HISS gives the (0001) surface of Pd2TeSe6 (P-31m) (19.4 Å film) an electron work function of 5.35 eV. r2SCAN+rVV10 predicts that a neutral Sn antisite on the Mo site (site 2 of 2) in Mo₂SnSe₆ (Cm, #8) (27 atoms/cell) (remark: doubtful: the cells may differ in a second way, such as a distortion that only some of them made, so their differences needn't come from the stated change) has an electronic DOS in a window of about ±0.4 eV centered on the Fermi energy of 0.242 states/eV per atom. DFT-PBEsol gives the (100) surface of SrGaN (P4/nmm) (13.2 Å film) a surface energy γ of 0.98 J/m2. DFT-PBEsol predicts that a Hf dopant on a Ta site in Ta₃Zn₂N (P4₁32, #213) (1 out of 12) has a calculated E_LUMO − E_HOMO of 0.000 eV. DFT-HSE06 predicts that Cu₂Al₂Se₃Te (C2, #5) has a calculated maximum gap around the Fermi energy of 2.112 eV and a calculated E_LUMO − E_HOMO of 2.112 eV. PET-OMat-S (machine-learned potential) predicts that a Mo dopant on a Co site in CoNiSi (Pnma, #62) (1 out of 8) has a ΔE_sub of 0.99 eV. DFT-HSE06 predicts that Mo substituting for W (site 3 of 3) in V2W3C2N3 (P3m1) (1 in 12) has an electronic DOS in a window of about ±0.4 eV centered on the Fermi energy of 0.151 states/eV per atom. PET-OMat-S (machine-learned potential) predicts that a neutral Mg-on-In antisite in MgPd3In3 (R-3m) (28-atom cell, from the pure elements) has a formation energy E_f of -0.47 eV.